Hf3Ta2NbC6 [P-3m1], Pb substituting for Hf (site 2 of 2), 1 in 9 | PBEsol | DOS within ~0.4 eV of E$_{F}$: 0.290 states/eV per atom